DFT results

Task: estimate the PBEsol result for Ru self-diffusion along the coincidence interface of Ru(0001) with Al-terminated α-Al2O3(0001) (matched at 3:1 surface cells, rotated by 30°, Al2O3 strained by -1.6% and -1.6%) (remark: the same calculation in r2SCAN missed its lab check; an idealized interface; not relaxed in its magnetic state; the cell's two interfaces act on each other across the thin layer).
Answer: E_f(V_Ru) 1.30 eV